Calculated properties

Crystal, Space group, Case, Method, Remark, Surface energy γ [J/m2]
Ti2NbBi, P42/mmc, (110) surface, LDA, -, 1.7
monoclinic Nb6C5, C2/m, (131)-oriented surface, r²SCAN, -, 1.9
tetragonal ZnSnBi2, I-42d, (001)-oriented surface, r2SCAN+rVV10, -, 0.6
BaNi2F6, P-31m, (2-1-12) surface, r2SCAN+U, perhaps lowered by a distortion, 0.5